DFT results

formula; space group; case; method; film's refractive index n at 193 nm; film's extinction coefficient k at 193 nm
monoclinic Sr5Ge2N6; C2/m, No. 12; gap: HSE06, wavelength: 193, period: 100, width: 30, height: 150; r2SCAN with the gap of HSE06, with independent particles; 2.23; 1.12
triclinic ordered ZnIn3.75Ga0.25ON4; P1, No. 1; gap: own, wavelength: 193, period: 100, width: 30, height: 150; r2SCAN+rVV10, with independent particles; 1.99; 1.04
trigonal ordered MgHfTe2I0.5Br1.5; P3m1, No. 156; gap: HSE06, wavelength: 193, period: 100, width: 30, height: 150; r2SCAN+D4, with independent particles; 2.25; 1.18
monoclinic Cd2V2O7; C2/m, No. 12; gap: HSE06, wavelength: 193, period: 100, width: 30, height: 150; r2SCAN with the gap of HSE06, with independent particles; 2.10; 0.79
tetragonal NaGaSe2; I-42d, No. 122; gap: HSE06, wavelength: 193, period: 100, width: 30, height: 150; r2SCAN with the gap of HSE06, with independent particles; 2.29; 1.52
rock-salt MnS; -; gap: G0W0, wavelength: 193, period: 100, width: 30, height: 150; r2SCAN with the gap of VASP's G0W0@r2SCAN, with independent particles; 2.40; 1.48
GaHfNbO6; I-4; gap: HSE06, wavelength: 193, period: 100, width: 30, height: 150; r2SCAN with the gap of HSE06, with independent particles; 2.11; 1.13
trigonal Ni4Nb2O9; P-3c1, No. 165; gap: own, wavelength: 193, period: 100, width: 30, height: 150; r2SCAN+U, with independent particles; 2.06; 0.99
ScGaTi2NbSbO12; Cm; gap: G0W0, wavelength: 193, period: 100, width: 30, height: 150; r2SCAN with the gap of G0W0@r2SCAN, with independent particles; 2.40; 1.29
CaY4ReIr2AlH24; R3m; gap: G0W0, wavelength: 193, period: 100, width: 30, height: 150; r2SCAN with the gap of G0W0@r2SCAN, with independent particles; 3.00; 1.20
monoclinic NaNbSiO5; P21/c, No. 14; gap: HSE06, wavelength: 193, period: 100, width: 30, height: 180; r2SCAN with the gap of HSE06, with independent particles; 2.22; 1.18
tetragonal SrMg3SnN4; P42/m, No. 84; gap: HSE06, wavelength: 193, period: 100, width: 30, height: 150; r2SCAN with the gap of HSE06, with independent particles; 2.22; 1.06
triclinic Ga11Ti2V11O48; P1, No. 1; gap: HSE06, wavelength: 193, period: 100, width: 28, height: 150; r2SCAN with the gap of HSE06, with independent particles; 2.21; 1.17
Pd6Ga2S9; F222; gap: own, wavelength: 193, period: 100, width: 30, height: 150; r2SCAN with the gap of VASP's r2SCAN, with independent particles; 1.87; 1.54
ilmenite NiTiO3; -; gap: own, wavelength: 193, period: 100, width: 30, height: 150; r2SCAN, with independent particles; 2.04; 1.58
monoclinic SrPbLuTaO6; P21, No. 4; gap: HSE06, wavelength: 193, period: 100, width: 30, height: 150; r2SCAN with the gap of HSE06, with independent particles; 2.68; 1.34
Al4Ti3SnTa2Nb2O24; Pm; gap: own, wavelength: 193, period: 100, width: 30, height: 150; r2SCAN with the gap of VASP's r2SCAN, with independent particles; 1.85; 0.90
cubic NiS2; -; gap: own, wavelength: 193, period: 100, width: 30, height: 150; r2SCAN, with independent particles; 2.49; 1.30
cubic perovskite KTaO3; -; gap: G0W0, wavelength: 193, period: 100, width: 30, height: 150; r2SCAN with the gap of G0W0@r2SCAN, with independent particles; 2.35; 1.02
tetragonal ZnSb2O4; P42/mbc, No. 135; gap: G0W0, wavelength: 193, period: 100, width: 30, height: 150; r2SCAN+rVV10 with the gap of G0W0@r2SCAN, with independent particles; 2.37; 1.16
rhombohedral ZrSnO3; R-3, No. 148; gap: HSE06, wavelength: 193, period: 100, width: 30, height: 150; r2SCAN with the gap of HSE06, with independent particles; 2.18; 1.13
Ba2GaNbO6; Fm-3m; gap: G0W0, wavelength: 193, period: 100, width: 30, height: 150; r2SCAN with the gap of G0W0@r2SCAN, with independent particles; 2.58; 1.22
orthorhombic Pd19Pt2Au6O30; Immm, No. 71; gap: HSE06, wavelength: 193, period: 100, width: 30, height: 150; r2SCAN, with independent particles; 1.96; 1.46
tetragonal ordered Cd0.25Zn0.75MnS2; P-4, No. 81; gap: HSE06, wavelength: 193, period: 100, width: 27, height: 150; r2SCAN with the gap of HSE06, with independent particles; 2.25; 1.18